Computed values

* orthorhombic B5N3P2 (space group Imm2, orthorhombic), V(B) (q = 0) center (next to 3 N), periodic cell with 70 atoms: DFT (LDA) theoretical energy of the lowest unoccupied state relative to the highest occupied state 0.000 eV
* hexagonal-diamond Ge (space group P63/mmc): BLYP theoretical band gap Eg 0.0 eV
* tetragonal BaCuSe2 (space group P4/nmm, tetragonal): DFT-PBEsol volume 24 Å³ per atom
* monoclinic CsAgTeS3(0 0 1) surface (space group P21/c, monoclinic), slab thickness = 8.2 Å: DFT-r2SCAN (remark: doubtful: it includes the strain energy of another functional's geometry) surface energy σ 0.2 J/m^2